{"formula": "SrYCuS3", "sg": "Cmcm", "xc": "HSE", "calculated widest gap near the Fermi level [eV]": 2.257, "calculated gap between filled and empty levels [eV]": 2.257}